First-principles data

Q: What does SCAN give for MgYPd₄SnPb in C2/m, No. 12?
A: The density of states N(E) averaged over approximately E_F ± 0.4 eV is 0.405 states/eV per atom.

Task: estimate the GGA-PBEsol result for NbRuFeIn in F-43m.
Answer: density of states N(E) averaged over approximately E_F ± 0.2 eV 0.260 states/eV per atom, avg. Fermi velocity v_F 1.983 10⁵ m/s, Voigt–Reuss–Hill shear modulus 96.39 GPa, isotropic Young's modulus in the Voigt–Reuss–Hill (VRH) scheme 252.6 GPa, elastic stiffness coefficient c11 339.3 GPa and elastic stiffness coefficient c12 163.1 GPa

Q: What does MACE-MPA-0 (machine-learned potential) give for FePdCu₂ in I-4m2, No. 119?
A: The lowest Γ-point phonon frequency excluding acoustic modes (imaginary reported as negative) is 130.2 cm^-1.

Task: estimate the BEEF-vdW result for FeIr₃ in Pm-3m, No. 221 (ε_[001] = +1.6%, uniaxial).
Answer: net spin moment 0.00 Bohr magnetons per atom

Task: estimate the BEEF-vdW result for CrB-type YGe.
Answer: ΔH_f -0.87 eV atom⁻¹

Q: What does HSE give for Ba₂SrIn₂As₄ in C2/m, No. 12?
A: The ΔH_f is -0.99 eV atom⁻¹.

Q: What does DFT-LDA give for Mn₃FePt₂ in P4/mmm, No. 123?
A: The net spin moment is 1.74 Bohr magnetons per atom.

Task: estimate the PET-OMat-S+D3(BJ) (machine-learned potential) result for α-sodium monouranate (shear strain of +4.5% between the [010] and [100] directions).
Answer: E_strain 2.651 meV/atom and shear stress 1.363 GPa

Q: What does DFT-LDA give for a two-dimensional structure of Nb₂S₃Te (-0.8% uniaxial strain along the shortest lattice vector)?
A: The density of states N(E) averaged over approximately E_F ± 0.2 eV is 0.790 states/eV per atom, the E_strain is 0.339 meV/atom and the 2D uniaxial stress σ (positive in tension) is -0.551 N/m.

Task: estimate the PET-OMat-S (machine-learned potential) result for CrPd₂Ag in P4/mmm, No. 123.
Answer: Voigt–Reuss–Hill shear modulus 56.11 GPa, isotropic Young's modulus in the Voigt–Reuss–Hill (VRH) scheme 146.4 GPa, elastic stiffness coefficient c11 179.8 GPa, elastic stiffness coefficient c12 79.91 GPa, elastic stiffness coefficient c13 111.3 GPa and elastic stiffness coefficient c33 163.3 GPa

Q: What does GGA-PBEsol give for YSc₂Ga₂N₅ in R3m, No. 160 (fixed YSc₂In₂N₅ cell)?
A: The computed smallest valence-to-conduction band gap at the same k-point is 1.523 eV.

Q: What does HLE17 give for MgHg₂Zn₃Te₆ in Pmm2, No. 25 (external pressure of 4 GPa)?
A: The directional harmonic mean hole mass ⟨1/m_h*⟩⁻¹ is 0.281 m_0.